Simulation summary

Task: estimate the HSE06 + SOC result for free carriers (electrons) in 6H-zinc sulfide.
Answer: largest ratio of power factor to scattering time at 900 K 9.0 ×10¹⁰ W/(m K² s)